acetic acid adsorbed on bare amorphous InGaZnO4, coverage 0.86 per nm², intact by r²SCAN+rVV10 (remark: one small patch, and a learned potential made the glass; at best metastable, as a reacted form is lower in r2SCAN+rVV10) -> slab deformation energy 0.34 eV, E_def(adsorbate) 0.62 eV, adsorbate-slab interaction energy, excluding deformation energies -2.73 eV, change in nonlocal dispersion energy on adsorption -0.25 eV
Hf(NEt2)4 adsorbed on α-cristobalite SiO2(101) with 2.4 OSiMe3 and 2.4 OH per nm², intact molecule, surface coverage 0.61 nm^-2 by r²SCAN+rVV10 (remark: one of several forms of this termination) -> slab deformation energy 0.15 eV, E_def(adsorbate) 0.09 eV, adsorbate-slab interaction energy, excluding deformation energies -1.13 eV, change in nonlocal dispersion energy on adsorption -0.92 eV
SiH4 on the Si(100)-(2×1):F surface, one F on every dimer atom, intact molecule, surface coverage 0.85 nm^-2 by r²SCAN+rVV10 -> slab deformation energy 0.02 eV, E_def(adsorbate) 0.00 eV, adsorbate-slab interaction energy, excluding deformation energies -0.26 eV, change in nonlocal dispersion energy on adsorption -0.15 eV, change in zero-point energy upon adsorption 0.05 eV, maximum adsorbate vibrational wavenumber (harmonic approximation) 2261 1/cm
AlCl3 adsorbate on a clean amorphous Al2O3 substrate, intact molecule, surface coverage 0.90 nm^-2 by r²SCAN+rVV10 (remark: partly dissociated, with a bond stretched by over 18%; one small patch, and a learned potential made the glass; a bond of the surface opens) -> slab deformation energy 2.69 eV, E_def(adsorbate) 2.95 eV, adsorbate-slab interaction energy, excluding deformation energies -9.18 eV, change in nonlocal dispersion energy on adsorption -0.28 eV, change in zero-point energy upon adsorption 0.05 eV, maximum adsorbate vibrational wavenumber (harmonic approximation) 671 1/cm